Q: What does transition-state theory on rev-vdW-DF2//r2SCAN+rVV10 give for the reaction [C2H4S2]H* + HfCl4 → [C2H4S2]HfCl3* + HCl at a full inhibitor layer of 1,2-ethanedithiol (bound by ethanedithiol → C2H5S2* + ½ H2; 6.1 per nm²) on bare copper(111) (1.48 nm² cell, gas at 10 Pa) (remark: not checked against measurements; an unconfirmed saddle; with estimated vibrations)?
A: The k_B T² d ln k/dT for the reaction from the adsorbed state at 250 °C is 0.86 eV, the log10 k_fwd (k_fwd in s⁻¹, adsorbed reactant) at 250 °C is 4.9, the log10(k_−1/s⁻¹) for the reverse step at 250 °C is 10.5 and the log10 γ (γ = reaction probability per collision) at 250 °C is -6.4.

Task: estimate the transition-state theory on optB88-vdW//r2SCAN+rVV10 result for the reaction Mo(CO)2(NO)* + H2 → Mo(CO)(NO)(H2)* + CO on methylated amorphous SiO2 (a model of SiOCH), with 2.8 Si-CH3 and 1.4 OH per nm², carrying the product of O-H* + Mo(MeCp)(CO)2(NO) → O-Mo(CO)2(NO)* + MeCpH (1.45 nm² cell, gas at 10 Pa) (remark: not checked against measurements; a lower path may exist; one patch of a glass that a learned potential made; the slab may have a lower form).
Answer: k_B T² d ln k/dT for the reaction from the adsorbed state at 250 °C 1.84 eV, log10 k_fwd (k_fwd in s⁻¹, adsorbed reactant) at 250 °C -4.8, log10(k_−1/s⁻¹) for the reverse step at 250 °C 6.2 and log10 γ (γ = reaction probability per collision) at 250 °C -20.0

Task: estimate the transition-state theory on r2SCAN+rVV10 result for the reaction [C4H9S]* + WOCl4 → Cl* + [C4H9S]WOCl3* at a full inhibitor layer of butanethiol (bound by BuSH → C4H9S* + ½ H2; 5.6 per nm²), less one molecule per cell, on clean TiN(100) surface (1.78 nm² cell, gas at 10 Pa) (remark: not checked against measurements; from a constrained structure, not a true saddle; other bonds change too; the adsorbed precursor is ionized, so this holds only at about one per cell; the reference layer relaxed to a lower form; the top may be a constrained point on the way into the layer; with estimated vibrations).
Answer: k_B T² d ln k/dT for the reaction from the adsorbed state at 400 °C 0.51 eV, log10 of the first-order pre-exponential factor for reaction of the adsorbed species in s⁻¹ at 400 °C 12.2, log10 k_fwd (k_fwd in s⁻¹, adsorbed reactant) at 400 °C 8.4 and log10 of the forward turnover frequency in s⁻¹ at 400 °C, neglecting the reverse reaction 1.8

Q: What does transition-state theory on rev-vdW-DF2//r2SCAN+rVV10 give for the reaction O-H* + HfCl4 → O-HfCl3* + HCl at a full inhibitor layer of acetic acid (bound by AcOH + OH* → C2H3O2* + H2O; 4.5 per nm²), less one molecule per cell, on hydroxylated (1̄11) surface of monoclinic ZrO₂, with 4.5 bridging OH groups per nm² (1.33 nm² cell, gas at 10 Pa) (remark: not checked against measurements; with estimated vibrations)?
A: The k_B T² d ln k/dT for the reaction from the adsorbed state at 250 °C is 0.67 eV, the log10 k_fwd (k_fwd in s⁻¹, adsorbed reactant) at 250 °C is 6.7, the log10(k_−1/s⁻¹) for the reverse step at 250 °C is 10.3, the E_a,des of the gaseous product at 250 °C (Arrhenius) is 0.51 eV, the lg(k_des/s⁻¹) for gaseous product desorption, T = 250 °C is 10.2 and the log10 γ (γ = reaction probability per collision) at 250 °C is 0.0.

Task: estimate the transition-state theory on ωB97M-V//r2SCAN+rVV10 result for the reaction O-H* + Si(nPr)Cl3 → O-Si(nPr)Cl2* + HCl (Si(nPr)Cl3 = trichloro(propyl)silane) on amorphous HfO₂ surface bearing 6.7 OH groups per nm² (1.19 nm² cell, gas at 10 Pa) (remark: r2SCAN+rVV10 missed its lab check on sticking probabilities; a higher saddle may lie on the way; includes a rearrangement of the surface; one patch of a glass that a learned potential made; other bonds change too; the saddle may be that of another motion).
Answer: k_B T² d ln k/dT for the reaction from the adsorbed state at 250 °C 0.38 eV and log10 k_fwd (k_fwd in s⁻¹, adsorbed reactant) at 250 °C 9.6

Q: What does transition-state theory on rev-vdW-DF2//r2SCAN+rVV10 give for the reaction InCp → In* + C5H5* (InCp = (cyclopentadienyl)indium) at a full inhibitor layer of (dimethylamino)trimethylsilane (bound by SiMe3(NMe2) → SiC5H14N* + ½ H2; 2.0 per nm²), less one molecule per cell, on bare molybdenum(110) (1.54 nm² cell, gas at 10 Pa) (remark: not checked against measurements; with estimated vibrations)?
A: The k_B T² d ln k/dT for the reaction from the adsorbed state at 250 °C is 0.28 eV, the log10 k_fwd (k_fwd in s⁻¹, adsorbed reactant) at 250 °C is 10.5, the log10(k_−1/s⁻¹) for the reverse step at 250 °C is 5.4 and the log10 γ (γ = reaction probability per collision) at 250 °C is 0.0.

Q: What does transition-state theory on rev-vdW-DF2//r2SCAN+rVV10 give for the reaction Ru(dmbd)(CO)3 → Ru(dmbd)(CO)2* + CO (Ru(dmbd)(CO)3 = tricarbonyl(2,3-dimethylbutadiene)ruthenium) on (0001) surface of β-Si₃N₄ bearing 6.0 Si-H bonds and 6.0 NH groups per square nanometer (1.50 nm² cell, gas at 10 Pa) (remark: this method missed its lab check on sticking probabilities)?
A: The k_B T² d ln k/dT for the reaction from the adsorbed state at 250 °C is 2.29 eV, the log10 k_fwd (k_fwd in s⁻¹, adsorbed reactant) at 250 °C is -7.8, the log10(k_−1/s⁻¹) for the reverse step at 250 °C is 9.0 and the log10 γ (γ = reaction probability per collision) at 250 °C is -21.7.

Q: What does transition-state theory on optB88-vdW//r2SCAN+rVV10 give for the reaction acetone → acetone* (bound by its C and its O, with one of the surface's OH pulled off it and onto the C in the product's settled form) on amorphous Al₂O₃ surface bearing 7.2 OH groups per nm² (1.11 nm² cell, gas at 10 Pa) (remark: r2SCAN+rVV10 missed its lab check on sticking probabilities; a lower path may exist; includes a surface proton's move; one patch of a glass that a learned potential made; the slab has a lower form)?
A: The k_B T² d ln k/dT for the reaction from the adsorbed state at 250 °C is 1.12 eV, the log10 k_fwd (k_fwd in s⁻¹, adsorbed reactant) at 250 °C is 1.2 and the log10 of the forward turnover frequency in s⁻¹ at 250 °C, neglecting the reverse reaction is -2.4.

Task: estimate the transition-state theory on rev-vdW-DF2//r2SCAN+rVV10 result for the reaction Ru(EtCp)* + H2 → RuH* + EtCpH on amorphous Ta2O5 with 4.7 OH per nm², carrying the product of O-H* + Ru(EtCp)(NC4H4) → O-Ru(EtCp)* + pyrrole (1.27 nm² cell, gas at 10 Pa) (remark: not checked against measurements; a lower path may exist; one patch of a glass that a learned potential made; the slab has a lower form).
Answer: k_B T² d ln k/dT for the reaction from the adsorbed state at 250 °C 1.21 eV, log10 k_fwd (k_fwd in s⁻¹, adsorbed reactant) at 250 °C 0.9, log10(k_−1/s⁻¹) for the reverse step at 250 °C 4.3 and log10 of the forward turnover frequency in s⁻¹ at 250 °C, neglecting the reverse reaction -7.3

Q: What does transition-state theory on optB88-vdW//r2SCAN+rVV10 give for the reaction Mo(C6H6)* + H2 → Mo(H2)* + C6H6 (with the co-reactant's H-H bond parted) on AlN(0001), with NH2 on three in four of the top Al atoms and NH3 on the rest, carrying the product of Mo(C6H6)2 → Mo(C6H6)* + C6H6 (1.00 nm² cell, gas at 10 Pa) (remark: not checked against measurements; a lower path may exist; from a constrained structure, not a true saddle; its electronic state is in doubt; the polar slab has an unscreened field; the precursor's own reaction is doubtful; with estimated vibrations)?
A: The k_B T² d ln k/dT for the reaction from the adsorbed state at 250 °C is 1.49 eV, the log10 k_fwd (k_fwd in s⁻¹, adsorbed reactant) at 250 °C is -4.4 and the log10 γ (γ = reaction probability per collision) at 250 °C is -16.2.

Task: estimate the transition-state theory on optB88-vdW//r2SCAN+rVV10 result for the reaction WF6 → WF5* + F* at a full inhibitor layer of acetic acid (bound by AcOH → C2H3O2* + ½ H2; 7.4 per nm²) on bare tungsten(110) (1.48 nm² cell, gas at 10 Pa) (remark: not checked against measurements; from a constrained structure, not a true saddle; the adsorbed precursor is ionized, so this holds only at about one per cell; the inhibitors move aside, over an unknown barrier; the top may be a constrained point on the way into the layer; with estimated vibrations).
Answer: k_B T² d ln k/dT for the reaction from the adsorbed state at 400 °C 3.09 eV, log10 k_fwd (k_fwd in s⁻¹, adsorbed reactant) at 400 °C -11.8 and log10 of the forward turnover frequency in s⁻¹ at 400 °C, neglecting the reverse reaction -16.5

Q: What does transition-state theory on HSE06-D3(BJ)//r2SCAN+rVV10 give for the reaction [C4H9O3P]H* + HfCl4 → [C4H9O3P]HfCl3* + HCl at a full inhibitor layer of butylphosphonic acid (bound by BuPO3H2 → PC4H10O3* + H*; 2.8 per nm²) on wurtzite CoO(0001) with 5.7 bridging OH per nm² (a model of native cobalt oxide) (1.40 nm² cell, gas at 10 Pa) (remark: not checked against measurements; from a constrained structure, not a true saddle; the rate leaves out the wait in a deeper state, so may be far too fast; the top is only an upper limit; the top may be a constrained point on the way into the layer; with estimated vibrations)?
A: The k_B T² d ln k/dT for the reaction from the adsorbed state at 250 °C is 0.82 eV and the log10 γ (γ = reaction probability per collision) at 250 °C is 0.0.